Within PET-OMat-S (machine-learned potential), Ti2Cr (I4/mmm) is found to have a formation energy of 0.03 eV per atom.